First-principles data

crystal, space group, case, functional, remark, result, measured
NiV2O6, P-1, -2% uniaxial strain parallel to [001], PBEsol, -, longest distance from V to its first shell of neighbours 1.977 Å; mean transverse strain 0.537 %, -
rutile (TiO2), -, +2% uniaxial strain parallel to [001], HSE06, -, computed band gap 3.3 eV, "unstrained TiO2 (rutile, P42/mnm): band gap = 3.02 eV"
TiMoN2, C2/m, -, PBE, doubtful: it includes the strain energy of another functional's geometry, formation energy -1.2 eV per atom, -
Pb2FeNbO6, Fm-3m, spins alternating (111) planes, PBEsol, doubtful, largest spin moment on one atom 3.946 μB; energy relative to the ferromagnetic start -3.47 meV per Fe atom, "PbFe0.5Nb0.5O3 (alloy, rhombohedral perovskite, R3): ordered moment = 2.55 μB (polycrystal, for Fe, 4.2 K, neutron diffraction)"